DFT results

## palladium indium boride Pd6In2B [Fm-3m]
r2SCAN results
per-atom electron population of the occupied Pd(4d) states: 9.3
Pd 4d-band center vs. EF (occupied states): -3.46 eV
per-atom electron population of the occupied In(5s) states: 1.1
In 5s-band center vs. EF (occupied states): -6.28 eV
per-atom electron population of the occupied In(5p) states: 1.9
In 5p-band center vs. EF (occupied states): -3.95 eV

## CaTiVIr2 [I-4m2]
r2SCAN results
D(EF) with spin-orbit interaction: 0.72 per eV per atom
cohesive energy with SOC: 5.47 eV/atom